Simulation summary

[MACE-MPA-0+D3(BJ) (machine-learned potential)] Ca2S3Sr [No. 164]: formation enthalpy = -2.32 eV per atom